First-principles data

Q: What does r²SCAN+rVV10 give for a free-standing (001) slab of monoclinic (P21/c) Hf₀.₅Zr₀.₅O₂ with 6 cation layers (Hf and Zr in alternate planes, 2×1 cell, bare, doped with 1 Ge for Hf per 53 Å² cell, dopants in the outermost cation layer at the face with the lower vacuum level before doping) (remark: this method missed its lab check; includes a lasting rearrangement of the host)?
A: The Ge segregation energy from the middle of the slab, negative values favourable is -1.027 eV per Ge.